PBE predicts that tetragonal Sb2TiAlO6 (I4/m) (at 12 GPa) has a D(E) averaged from about 0.2 eV below to about 0.2 eV above E_F of 0.298 states/eV per atom.